amorphous indium zinc oxide (1:3 In:Zn) with one O replaced by F, at an O position whose bonds measured 1.99 and 2.02 Å to Zn and 2.13 and 2.30 Å to In before the defect was created by DD-PBE0 (remark: a learned potential made the glass; not checked against measurements; one site in one model; one of its charges may have a lower form; includes a lasting rearrangement of the glass) -> transition level (+/-) below Ec -0.80 eV
F_O defect in amorphous InGaZnO4 with a low mass density of 4.75 g cm⁻³, O site originally coordinated by three Zn at 1.95, 2.00 and 2.05 Å and one In at 2.06 Å by DD-PBE0 (remark: a learned potential made the glass; not checked against measurements; one site in one model; one of its charges may have a lower form) -> transition level (+/-) below Ec -0.38 eV
H_i in a-In-Sn-O (In:Sn = 9:1), 153-atom model no. 6 by r2SCAN meta-GGA (remark: a learned potential made the glass; not checked against measurements; the RPA puts such levels lower in energy; the trap may ionise in a larger cell) -> (+1/-1) charge transition level below the conduction band minimum, between the most stable site of each charge state -1.22 eV
interstitial H in amorphous In-Ge oxide (In:Ge = 5:1), 155-atom sample no. 5 by r2SCAN meta-GGA (remark: a learned potential made the glass; not checked against measurements; the RPA puts such levels lower in energy) -> depth of the (+1/-1) level below the conduction band edge with each charge state at its most stable site and only the hydride counted at -1 -1.41 eV